Simulation summary

We ran PBE0-D3(BJ)//ωB97X-D3(BJ) on the loss of O⁻ from TiOBr2 on gas-phase electron attachment to leave neutral TiBr2 (remark: not checked against measurements) and found that its thermodynamic energy threshold E_thr at 0 K is 4.91 eV.
We ran ωB97M-V//ωB97X-D3(BJ) on the gas-phase dissociative ionization e⁻ + CH2FCHF2 → CH2FCF2 + H⁺ + 2 e⁻ (parent molecule: 1,1,2-trifluoroethane) and found that its thermodynamic energy threshold E_thr at 0 K is 17.74 eV.